Calculated properties

## MnMoAs2 [#31]
DFT-r2SCAN results
plasma frequency ωp: 1.49 eV
Fermi velocity vF (rms): 2.40 ×10⁵ m/s
ρ·λ: 56.5 ×10⁻¹⁶ Ω m²
minimum plasma frequency: 1.45 eV
maximum plasma frequency: 1.51 eV
ρλ product along the best axis: 54.6 ×10⁻¹⁶ Ω m²

## La2Ni4PtSb3 [P-4m2]
DFT-r2SCAN results
plasma frequency ωp: 3.26 eV
Fermi velocity vF (rms): 3.35 ×10⁵ m/s
ρ·λ: 16.7 ×10⁻¹⁶ Ω m²
minimum plasma frequency: 2.31 eV
maximum plasma frequency: 3.64 eV
ρλ product along the best axis: 14.1 ×10⁻¹⁶ Ω m²

## In2Ti4BN [#164]
DFT-r2SCAN results
plasma frequency ωp: 3.14 eV
Fermi velocity vF (rms): 3.32 ×10⁵ m/s
ρ·λ: 18.2 ×10⁻¹⁶ Ω m²
minimum plasma frequency: 2.04 eV
maximum plasma frequency: 3.57 eV
ρλ product along the best axis: 14.0 ×10⁻¹⁶ Ω m²

## NbTi2Zr [#51]
DFT-r2SCAN results
plasma frequency ωp: 3.36 eV
Fermi velocity vF (rms): 3.00 ×10⁵ m/s
ρ·λ: 14.2 ×10⁻¹⁶ Ω m²
minimum plasma frequency: 2.52 eV
maximum plasma frequency: 4.22 eV
ρλ product along the best axis: 9.29 ×10⁻¹⁶ Ω m²

## Ba6Sb2I3Br [#12]
r2SCAN+rVV10 results
plasma frequency ωp: 2.68 eV
Fermi velocity vF (rms): 5.51 ×10⁵ m/s
ρ·λ: 39.7 ×10⁻¹⁶ Ω m²
minimum plasma frequency: 2.51 eV
maximum plasma frequency: 2.79 eV
ρλ product along the best axis: 36.8 ×10⁻¹⁶ Ω m²

## GaRh6Ni5 [#71]
DFT-r2SCAN results
plasma frequency ωp: 4.79 eV
Fermi velocity vF (rms): 3.32 ×10⁵ m/s
ρ·λ: 9.36 ×10⁻¹⁶ Ω m²
minimum plasma frequency: 4.55 eV
maximum plasma frequency: 4.97 eV
ρλ product along the best axis: 8.72 ×10⁻¹⁶ Ω m²

## Ga4Eu3Ge6 [#12]
DFT-r2SCAN results
plasma frequency ωp: 1.37 eV
Fermi velocity vF (rms): 2.79 ×10⁵ m/s
ρ·λ: 84.5 ×10⁻¹⁶ Ω m²
minimum plasma frequency: 0.71 eV
maximum plasma frequency: 1.91 eV
ρλ product along the best axis: 46.2 ×10⁻¹⁶ Ω m²

## AuPd [#221]
DFT-r2SCAN results
plasma frequency ωp: 6.24 eV
Fermi velocity vF (rms): 6.17 ×10⁵ m/s
ρ·λ: 9.52 ×10⁻¹⁶ Ω m²

## Ba2AgAu6Si [R-3m]
DFT-r2SCAN results
plasma frequency ωp: 4.17 eV
Fermi velocity vF (rms): 6.33 ×10⁵ m/s
ρ·λ: 19.0 ×10⁻¹⁶ Ω m²
minimum plasma frequency: 2.82 eV
maximum plasma frequency: 4.70 eV
ρλ product along the best axis: 15.2 ×10⁻¹⁶ Ω m²

## NbTiSe4 [#10]
r2SCAN+rVV10 results
plasma frequency ωp: 3.36 eV
Fermi velocity vF (rms): 4.79 ×10⁵ m/s
ρ·λ: 21.3 ×10⁻¹⁶ Ω m²
minimum plasma frequency: 1.23 eV
maximum plasma frequency: 4.18 eV
ρλ product along the best axis: 13.8 ×10⁻¹⁶ Ω m²

## ScPt2Cu [P4/mmm]
DFT-r2SCAN results
plasma frequency ωp: 3.32 eV
Fermi velocity vF (rms): 6.35 ×10⁵ m/s
ρ·λ: 31.5 ×10⁻¹⁶ Ω m²
minimum plasma frequency: 3.11 eV
maximum plasma frequency: 3.71 eV
ρλ product along the best axis: 23.2 ×10⁻¹⁶ Ω m²

## SnPd2La [#194]
DFT-r2SCAN results
plasma frequency ωp: 4.94 eV
Fermi velocity vF (rms): 5.90 ×10⁵ m/s
ρ·λ: 12.8 ×10⁻¹⁶ Ω m²
minimum plasma frequency: 4.08 eV
maximum plasma frequency: 5.32 eV
ρλ product along the best axis: 12.0 ×10⁻¹⁶ Ω m²

## AgIr3Sr2Sb4 [#115]
DFT-r2SCAN results
plasma frequency ωp: 3.97 eV
Fermi velocity vF (rms): 5.45 ×10⁵ m/s
ρ·λ: 17.6 ×10⁻¹⁶ Ω m²
minimum plasma frequency: 2.51 eV
maximum plasma frequency: 4.53 eV
ρλ product along the best axis: 13.6 ×10⁻¹⁶ Ω m²

## SrPdPtGe2 [P4/nmm]
DFT-r2SCAN results
plasma frequency ωp: 4.61 eV
Fermi velocity vF (rms): 6.00 ×10⁵ m/s
ρ·λ: 14.4 ×10⁻¹⁶ Ω m²
minimum plasma frequency: 2.98 eV
maximum plasma frequency: 5.23 eV
ρλ product along the best axis: 10.9 ×10⁻¹⁶ Ω m²

## ZrHfMg2 [#99]
DFT-r2SCAN results
plasma frequency ωp: 4.03 eV
Fermi velocity vF (rms): 5.31 ×10⁵ m/s
ρ·λ: 18.6 ×10⁻¹⁶ Ω m²
minimum plasma frequency: 3.03 eV
maximum plasma frequency: 4.44 eV
ρλ product along the best axis: 15.1 ×10⁻¹⁶ Ω m²

## Rh3Sr5 [#193]
DFT-r2SCAN results
plasma frequency ωp: 2.18 eV
Fermi velocity vF (rms): 3.18 ×10⁵ m/s
ρ·λ: 35.6 ×10⁻¹⁶ Ω m²
minimum plasma frequency: 1.55 eV
maximum plasma frequency: 3.07 eV
ρλ product along the best axis: 18.8 ×10⁻¹⁶ Ω m²

## AlTiGe [#129]
DFT-r2SCAN results
plasma frequency ωp: 3.23 eV
Fermi velocity vF (rms): 3.66 ×10⁵ m/s
ρ·λ: 18.4 ×10⁻¹⁶ Ω m²
minimum plasma frequency: 1.97 eV
maximum plasma frequency: 3.71 eV
ρλ product along the best axis: 14.5 ×10⁻¹⁶ Ω m²

## MgCuAl [Imma]
DFT-r2SCAN results
plasma frequency ωp: 5.49 eV
Fermi velocity vF (rms): 9.51 ×10⁵ m/s
ρ·λ: 16.3 ×10⁻¹⁶ Ω m²
minimum plasma frequency: 5.41 eV
maximum plasma frequency: 5.59 eV
ρλ product along the best axis: 15.8 ×10⁻¹⁶ Ω m²

## TiMoGa6 [P4/mmm]
DFT-r2SCAN results
plasma frequency ωp: 2.40 eV
Fermi velocity vF (rms): 2.84 ×10⁵ m/s
ρ·λ: 26.3 ×10⁻¹⁶ Ω m²
minimum plasma frequency: 2.38 eV
maximum plasma frequency: 2.41 eV
ρλ product along the best axis: 24.4 ×10⁻¹⁶ Ω m²

## FeNi3La4O12 [#2]
r2SCAN+U results
plasma frequency ωp: 2.67 eV
Fermi velocity vF (rms): 5.01 ×10⁵ m/s
ρ·λ: 36.4 ×10⁻¹⁶ Ω m²
minimum plasma frequency: 2.54 eV
maximum plasma frequency: 2.79 eV
ρλ product along the best axis: 34.2 ×10⁻¹⁶ Ω m²

## Zr4GeC2Sb [#187]
DFT-r2SCAN results
plasma frequency ωp: 4.53 eV
Fermi velocity vF (rms): 5.31 ×10⁵ m/s
ρ·λ: 13.3 ×10⁻¹⁶ Ω m²
minimum plasma frequency: 2.95 eV
maximum plasma frequency: 5.14 eV
ρλ product along the best axis: 10.5 ×10⁻¹⁶ Ω m²

## Ti3Zr [#59]
DFT-r2SCAN results
plasma frequency ωp: 3.27 eV
Fermi velocity vF (rms): 2.90 ×10⁵ m/s
ρ·λ: 14.5 ×10⁻¹⁶ Ω m²
minimum plasma frequency: 3.22 eV
maximum plasma frequency: 3.32 eV
ρλ product along the best axis: 13.1 ×10⁻¹⁶ Ω m²

## Zr5Mn4Al [Pmmm]
DFT-r2SCAN results
plasma frequency ωp: 2.09 eV
Fermi velocity vF (rms): 2.16 ×10⁵ m/s
ρ·λ: 27.3 ×10⁻¹⁶ Ω m²
minimum plasma frequency: 1.70 eV
maximum plasma frequency: 2.56 eV
ρλ product along the best axis: 19.3 ×10⁻¹⁶ Ω m²

## BaYbCdSb2 [Cmc21]
r2SCAN+rVV10 results
plasma frequency ωp: 0.68 eV
Fermi velocity vF (rms): 1.70 ×10⁵ m/s
ρ·λ: 297 ×10⁻¹⁶ Ω m²
minimum plasma frequency: 0.38 eV
maximum plasma frequency: 1.02 eV
ρλ product along the best axis: 158 ×10⁻¹⁶ Ω m²

## Ba5Mg4In [P4/mmm]
DFT-r2SCAN results
plasma frequency ωp: 3.18 eV
Fermi velocity vF (rms): 4.57 ×10⁵ m/s
ρ·λ: 23.5 ×10⁻¹⁶ Ω m²
minimum plasma frequency: 2.55 eV
maximum plasma frequency: 3.45 eV
ρλ product along the best axis: 19.8 ×10⁻¹⁶ Ω m²

## SnPdRhLaAs [#129]
DFT-r2SCAN results
plasma frequency ωp: 4.32 eV
Fermi velocity vF (rms): 5.66 ×10⁵ m/s
ρ·λ: 15.8 ×10⁻¹⁶ Ω m²
minimum plasma frequency: 3.22 eV
maximum plasma frequency: 4.78 eV
ρλ product along the best axis: 12.8 ×10⁻¹⁶ Ω m²

## GaIrRhLa2 [#129]
DFT-r2SCAN results
plasma frequency ωp: 2.68 eV
Fermi velocity vF (rms): 4.06 ×10⁵ m/s
ρ·λ: 30.0 ×10⁻¹⁶ Ω m²
minimum plasma frequency: 1.77 eV
maximum plasma frequency: 3.04 eV
ρλ product along the best axis: 23.9 ×10⁻¹⁶ Ω m²

## Nb4TaC4 [#87]
DFT-r2SCAN results
plasma frequency ωp: 4.00 eV
Fermi velocity vF (rms): 4.70 ×10⁵ m/s
ρ·λ: 15.4 ×10⁻¹⁶ Ω m²
minimum plasma frequency: 3.82 eV
maximum plasma frequency: 4.34 eV
ρλ product along the best axis: 13.0 ×10⁻¹⁶ Ω m²

## OsScGe [#189]
DFT-r2SCAN results
plasma frequency ωp: 2.62 eV
Fermi velocity vF (rms): 4.03 ×10⁵ m/s
ρ·λ: 33.0 ×10⁻¹⁶ Ω m²
minimum plasma frequency: 0.86 eV
maximum plasma frequency: 4.37 eV
ρλ product along the best axis: 11.8 ×10⁻¹⁶ Ω m²

## Sn2Co21B6 [#225]
DFT-r2SCAN results
plasma frequency ωp: 2.74 eV
Fermi velocity vF (rms): 1.78 ×10⁵ m/s
ρ·λ: 15.4 ×10⁻¹⁶ Ω m²
spin polarization of the current: 63 %

## CuPtBa6 [#148]
DFT-r2SCAN results
plasma frequency ωp: 1.91 eV
Fermi velocity vF (rms): 3.09 ×10⁵ m/s
ρ·λ: 43.7 ×10⁻¹⁶ Ω m²
minimum plasma frequency: 1.64 eV
maximum plasma frequency: 2.37 eV
ρλ product along the best axis: 29.5 ×10⁻¹⁶ Ω m²

## CuRh3La2Ge4 [#115]
DFT-r2SCAN results
plasma frequency ωp: 4.20 eV
Fermi velocity vF (rms): 4.43 ×10⁵ m/s
ρ·λ: 13.1 ×10⁻¹⁶ Ω m²
minimum plasma frequency: 2.57 eV
maximum plasma frequency: 4.81 eV
ρλ product along the best axis: 10.0 ×10⁻¹⁶ Ω m²